Calculated properties

1. Nb<sub>7</sub>Fe<sub>6</sub> μ phase: MACE-MPA-0 (machine-learned potential) volume 14.8 Å^3/atom
2. monoclinic NbPtAg<sub>3</sub>Pd in Pm: GGA-PBEsol volume 16.0 Å^3/atom
3. monoclinic Ni<sub>3</sub>Ag<sub>6</sub>Sb<sub>2</sub> in C2/m: GGA-PBEsol volume 15.9 Å^3/atom
4. hexagonal VGe<sub>2</sub> in P6<sub>2</sub>22: r²SCAN volume 14.4 Å^3/atom
5. orthorhombic W<sub>5</sub>Ag in Cmmm: GGA-PBEsol volume 15.9 Å^3/atom
6. Rh3NiAl4 in P4/mmm: r²SCAN volume 12.9 Å^3/atom
7. orthorhombic Al<sub>4</sub>NP<sub>2</sub>As in Pmm2: GGA-PBEsol volume 17.8 Å^3/atom
8. orthorhombic Pb<sub>4</sub>Sn<sub>4</sub>Se<sub>2</sub>TeS<sub>5</sub> in Immm: CAM-B3LYP volume 28.7 Å^3/atom
9. orthorhombic LuMn<sub>2</sub>C<sub>2</sub> in Fddd: SG4 volume 10.9 Å^3/atom
10. B2 CoAl in Pm-3m: GGA-PBEsol volume 11.2 Å^3/atom
11. orthorhombic Co<sub>4</sub>Pt<sub>3</sub>Ni in Immm: GGA-PBEsol volume 12.3 Å^3/atom
12. tetragonal BaIn<sub>2</sub>Te<sub>4</sub> in P4/nbm: PET-OMat-S (machine-learned potential) volume 39.5 Å^3/atom
13. hexagonal Mg<sub>3</sub>Y<sub>2</sub>Cu in P6<sub>3</sub>/mmc: GGA-PBEsol volume 22.6 Å^3/atom
14. orthorhombic NbVMoSi in Ama2: PET-OMat-S (machine-learned potential) volume 14.9 Å^3/atom
15. tetragonal MgHg<sub>2</sub>ZnSe<sub>4</sub> in I-42m: SCAN+rVV10 volume 26.3 Å^3/atom
16. tetragonal CdHg<sub>4</sub>Te<sub>5</sub> in I-4m2: PET-OMAD-S+D3(BJ) (machine-learned potential) volume 33.3 Å^3/atom